TM run on YScAuAg [P4mm], (110) surface, 7.3 Å film finished: work function φ = 3.44 eV
DFT (r2SCAN) run on IrNiSi [F-43m, cubic], (110) slab, film thickness 3.8 Å finished: work function φ = 5.21 eV
r²SCAN+D3(BJ) run on Pt5PdGe2Si [Amm2, orthorhombic], (010) slab, film thickness 22.8 Å finished: work function φ = 5.02 eV
hybrid DFT (HSE06) run on ordered Mg0.75Zn0.25Au [P4/mmm, tetragonal], (110) slab, film thickness 6.9 Å finished: work function φ = 4.23 eV